Rh6VO4(PO4)5 (space group Amm2) by r²SCAN with spin-orbit coupling => r2SCAN spin splitting at the valence band maximum 2 meV, r2SCAN k-linear spin-splitting coefficient at the VBM 0.06 eV Å, proportion of Rashba-type spin texture at the VB edge calculated with r²SCAN 63 %, uniaxial share of the spin texture around the valence band maximum, calculated with r2SCAN 98 %, overall single-axis fraction of the VBM spin texture (r2SCAN) 98 %
Bi2Ti2O7 (space group P32) by r²SCAN with spin-orbit coupling => r2SCAN spin splitting at the valence band maximum 24 meV, r²SCAN spin-splitting energy ΔE at the CBM 35 meV, valley splitting at the valence band maximum (r2SCAN) 24 meV
Sn5Ge (space group Ccce) by r²SCAN with spin-orbit coupling => r2SCAN spin splitting at the valence band maximum 0.000 meV, r2SCAN k-linear spin-splitting coefficient at the VBM 0.00 eV Å, proportion of Rashba-type spin texture at the VB edge calculated with r²SCAN 0.00 %, r²SCAN spin-splitting energy ΔE at the CBM 0.000 meV, r2SCAN k-linear spin-splitting coefficient at the CBM 0.00 eV Å
HgCdTe2 (space group I-42d) by r²SCAN with spin-orbit coupling => r2SCAN spin splitting at the valence band maximum 4 meV, r²SCAN spin-splitting energy ΔE at the CBM 0.000 meV, r2SCAN k-linear spin-splitting coefficient at the CBM 0.46 eV Å, relative weight of the Rashba component in the r2SCAN conduction-band-edge spin texture 0.00 %, uniaxial spin fraction at the CB edge (r2SCAN) 50 %
Ba9Bi4C6H6Te4I5F17 (space group P3) by r²SCAN with spin-orbit coupling => r2SCAN spin splitting at the valence band maximum 0.000 meV, r2SCAN k-linear spin-splitting coefficient at the VBM 0.00 eV Å, proportion of Rashba-type spin texture at the VB edge calculated with r²SCAN 0.00 %, r²SCAN spin-splitting energy ΔE at the CBM 243 meV, r2SCAN k-linear spin-splitting coefficient at the CBM 2.38 eV Å
CaWON2 (space group P21) by r²SCAN with spin-orbit coupling => r2SCAN spin splitting at the valence band maximum 8 meV, r²SCAN spin-splitting energy ΔE at the CBM 6 meV, r2SCAN k-linear spin-splitting coefficient at the CBM 0.18 eV Å, relative weight of the Rashba component in the r2SCAN conduction-band-edge spin texture 5 %, uniaxial spin fraction at the CB edge (r2SCAN) 75 %